According to PBEsol, Ag2ZnSiS4 (Pmn21) (+2% biaxial strain in the (001) plane) (remark: doubtful) has a static dielectric constant of 9.5.
According to r²SCAN, monoclinic HfAl2MgN4 (P2/m) has a hole mass (harmonic mean over directions) of 0.488 m_e and a highest zone-centre vibration of the computed cell of 750.6 cm⁻¹.
At the HSE06 level, NaAgS (F-43m) shows a calculated band gap of 1.39 eV.
At the r²SCAN level, tetragonal NiMnTiHf (P4mm) shows a lowest optical phonon at the zone centre (negative if imaginary) of 114.2 cm⁻¹.